* amorphous Al2O3 on amorphous InGa3Zn2O8, O atom (bonded to 1 Ga at 1.74 Å and 1 Zn at 1.81 Å with an angle of 123°; 4.0 Å from the defect's centre; 0.8 Å into the amorphous InGa3Zn2O8 from the interface) at N on O's site with added H (charge +6; 1.6 Å into the amorphous InGa3Zn2O8 from the interface) in a stack: PBEsol ΔSCF on HSE06 geometries (remark: atoms' shifts narrowly missed their lab check; one small model of the interface; includes a wider rearrangement of the stack; an unsure alignment) core-level O 1s binding-energy shift (relative to the same atom without the defect) 0.09 eV, initial-state part of the O 1s shift (relative to the same atom without the defect) 0.04 eV, final-state (screening) part of the O 1s shift (relative to the same atom without the defect) 0.05 eV
* amorphous ternary oxide containing indium and zinc in a mole ratio of 5 to 1, O atom (neighbours In at 1.99 Å (which has 4 O), In at 2.15 Å (5 O), In at 2.21 Å (5 O); 1.94 Å from the defect) at an O vacancy (charge +2; the missing O was bonded to 3 In; nearest metals In at 1.9 Å, In at 2.0 Å, In at 2.2 Å, In at 3.7 Å and In at 3.9 Å): r²SCAN ΔSCF (remark: not checked against measurements; a learned potential made the glass; without the cell's charged background, about 0.2 eV higher per unit of positive charge) core-level O 1s binding-energy shift (relative to its element's mean in the defect-free film) 0.35 eV
* Al₂O₃ on (0001) 4H-SiC, O atom (bonded to 1 Si at 1.72 Å and 2 Al at 1.87 to 1.96 Å; 2.3 Å from the defect's centre; 0.9 Å into the amorphous Al2O3 from the interface at the Si face (0001) of 4H-SiC) at an O vacancy (charge 0; 2.9 Å into the amorphous Al2O3 from the interface at the Si face (0001) of 4H-SiC) in a stack: HSE06 ΔSCF (remark: atoms' shifts narrowly missed their lab check; one small model of the interface) core-level O 1s binding-energy shift (relative to the same atom without the defect) 0.12 eV
* amorphous oxide with a metal composition of In:Ga:Zn = 3:1:2, O atom (neighbours Ga at 1.86 Å (which has 4 O), Ga at 1.89 Å (4 O), Ga at 1.98 Å (3 O); 3.29 Å from the defect) at an O vacancy (charge 0; the missing O was bonded to 2 In, 1 Ga and 1 Zn; nearest metals In at 1.7 Å, Ga at 1.8 Å, In at 2.7 Å, Zn at 2.7 Å and Ga at 3.6 Å): HSE06 ΔSCF on r²SCAN geometries (remark: not checked against measurements; a learned potential made the glass) core-level O 1s binding-energy shift (relative to its element's mean in the defect-free film) 0.74 eV
* amorphous Ga-Zn oxide (Ga:Zn = 1:1), O atom (of a hydroxyl; neighbours Zn at 1.96 Å (which has 4 O), Ga at 2.11 Å (5 O), Zn at 2.27 Å (5 O); H at 0.974 Å; 0.97 Å from the defect) at interstitial H (charge -1; as a hydroxyl; nearest metals Zn at 2.4 Å, Zn at 2.5 Å, Ga at 2.6 Å, Ga at 2.8 Å and Zn at 3.0 Å): LAK ΔSCF on r²SCAN geometries (remark: a learned potential made the glass; metals trap two of the electrons; includes a lasting rearrangement of the glass; without the cell's charged background, about 0.2 eV higher per unit of positive charge) core-level O 1s binding-energy shift (relative to its element's mean in the defect-free film) 0.67 eV
* amorphous SiO₂ surface with OH at an areal density of 4.1 nm⁻², O atom (in C4H11O2Si; bonded to C and Si) of the adsorbed product of the step O-Si(nPr)(OMe)2* + H2O → O-Si(nPr)(OH)(OMe)* + MeOH (earlier: Si(nPr)(OMe)3 binds at O-H and loses OMe as MeOH), at a coverage of 0.69/nm²: HSE06 ΔSCF on r²SCAN+rVV10 geometries (remark: not checked against measurements; one small patch, and a learned potential made the glass; the surface is metastable, as it has a lower form; the product may have lower forms) core-level O 1s binding-energy shift (relative to O bonded to C and Si in gaseous Si(nPr)(OMe)3) 0.04 eV
* HfO2/SiO2 on Si0.75Ge0.25(001) strained to Si, O atom (bonded to 2 Si at 1.62 to 1.66 Å with an angle of 137°; 3.0 Å from the defect's centre; 0.8 Å into the amorphous SiO2 from the Si0.75Ge0.25/SiO2 interface at the channel's lower face) at a Si dangling bond (backed by two Ge and one O) with added OH (charge 0; 0.4 Å into the amorphous SiO2 from the Si0.75Ge0.25/SiO2 interface at the channel's lower face) in a stack: r²SCAN ΔSCF on HSE06 geometries (remark: atoms' shifts narrowly missed their lab check; one small model of the interface; the alloy is an ordered stand-in) core-level O 1s binding-energy shift (relative to the mean line inside the amorphous SiO2 on the channel's upper face without the defect) -0.51 eV
* a-ZrO₂ on a-Al₂O₃, O atom (bonded to 1 Al at 1.86 Å and 2 Zr at 2.09 to 2.14 Å; 2.3 Å from the defect's centre; 0.1 Å into the amorphous ZrO2 from the interface) at an O vacancy (charge +2; 1.8 Å into the amorphous ZrO2 from the interface) in a stack: r²SCAN ΔSCF on HSE06 geometries (remark: atoms' shifts narrowly missed their lab check; one small model of the interface; includes a wider rearrangement of the stack) core-level O 1s binding-energy shift (relative to the mean line inside the amorphous ZrO2 without the defect) 0.98 eV